Computed values

## CaF2(111), top Ca atom (originally bonded to 7 F) carrying 1 OCH3 (the surface has 1 F fewer), 1.52 nm² cell
r²SCAN+rVV10 results
QTAIM charge of the Ca atom: 1.69 e
overall QTAIM (Bader) charge of the ligands: -0.81 e
outward displacement of the Ca atom: 0.00 Å
minimum Ca-surface bond length: 2.34 Å
number of remaining Ca–surface bonds: 6

## zinc blende Ge0.5Si0.5 (F-43m, no. 216), Ca dopant on a Ge site (CaGe)
DFT (r2SCAN) results
Bader charge of the Ca atom in charge state +1: 1.33 e